gaseous Si(CH3)3(OCH(CH2N(CH3)2)(CH3)) by PBE0-D3(BJ) → shortest C-H bond length 1.090 Å, r_max(C–H) 1.10 Å, shortest C-C distance 1.510 Å, maximum carbon–carbon bond distance 1.52 Å, C-O interatomic distance 1.41 Å, shortest C-N bond length 1.440 Å
gaseous Hdmpd, Hdmpd: 2,4-dimethyl-1,3-pentadiene, dmpd: 2,4-dimethylpentadienyl by PBE0-D3(BJ) → shortest C-H bond length 1.080 Å, r_max(C–H) 1.09 Å, shortest C-C distance 1.330 Å, maximum carbon–carbon bond distance 1.50 Å
gaseous AcOnBu⁺, doublet, rearranged, cation of: butyl acetate by ωB97X-D3(BJ) → minimum C-H distance 1.095 Å, shortest C-C distance 1.484 Å, minimum C-O distance 1.279 Å
gaseous cyclo[CH(CH2CH3)CH2CH2CH2CH2] by PBE0-D3(BJ) → shortest C-H bond length 1.090 Å, r_max(C–H) 1.10 Å, shortest C-C distance 1.520 Å, maximum carbon–carbon bond distance 1.54 Å
gaseous n-C3F7OCH3⁺, doublet, in loosely held pieces, cation of: heptafluoropropyl methyl ether by ωB97X-D3(BJ) → minimum C-H distance 1.097 Å, minimum C-O distance 1.236 Å, minimum C-F distance 1.262 Å, shortest C-C distance 1.533 Å
gaseous CH3Cl⁻, doublet, in loosely held pieces, anion of: chloromethane by ωB97X-D3(BJ) → minimum C-H distance 1.089 Å, carbon–chlorine distance 3.683 Å
gaseous CH2Br2⁻, doublet, in loosely held pieces, anion of: dibromomethane by ωB97X-D3(BJ) → minimum C-H distance 1.089 Å, minimum C-Br distance 1.862 Å
gaseous SiH3CH2CHCH2 by PBE0-D3(BJ) → shortest C-H bond length 1.080 Å, r_max(C–H) 1.09 Å, shortest C-C distance 1.330 Å, maximum carbon–carbon bond distance 1.49 Å, Si-C interatomic distance 1.89 Å, Si-H interatomic distance 1.49 Å
gaseous SiCl3OC(CH3)(CHC(CH3)(O)) by PBE0-D3(BJ) → shortest C-H bond length 1.080 Å, r_max(C–H) 1.09 Å, shortest C-C distance 1.370 Å, maximum carbon–carbon bond distance 1.49 Å, shortest C-O bond length 1.260 Å, r_max(C–O) 1.30 Å
gaseous CH3CH2CH2N(CH3)CH3 by PBE0-D3(BJ) → shortest C-H bond length 1.090 Å, r_max(C–H) 1.11 Å, C-C distance 1.52 Å, shortest C-N bond length 1.440 Å, r_max(C–N) 1.45 Å